We ran PBEsol on In3AlSbAs3 (Pmm2) and found that its θD from the mean sound velocity is 243.9 K.
We ran HSE06 on Ga1 Mn3 (Fm-3m) and found that its wavenumber of the lowest-lying optical phonon at the Brillouin zone centre (negative if imaginary) is 142.4 cm^-1.
When Ga2 Sn1 Te4 (C2/m) (fixed Ga2GeTe4 cell) is calculated with HSE12s (remark: doubtful: this method may have relaxed the cell to another structure than the given one), the D(E) averaged from about 0.2 eV below to about 0.2 eV above EF is 0.171 states/eV per atom.
We ran HSE06 on Ge1 Pb4 Se3 Te2 (R3m) (fixed Pb4SnSe3Te2 cell) (remark: doubtful: the cells may differ in a second way, such as a distortion that only some of them made, so their differences needn't come from the stated change) and found that its computed direct gap Eg,dir is 1.055 eV.
When In2 Ir1 (Fm-3m) is calculated with LDA, the wavenumber of the lowest-lying optical phonon at the Brillouin zone centre (negative if imaginary) is 152.9 cm^-1.
We ran GW (G₀W₀@r²SCAN) on Cu2 Sc1 Te4 Y1 (P2/m) and found that its computed energy gap is 0.87 eV.
We ran LDA on F5 S2 Si1 (C2/m) and found that its formation energy per atom is -2.26 eV per atom.
When Al3 Nb5 (Cmmm) is calculated with HSE06, the computed energy gap is 0.00 eV.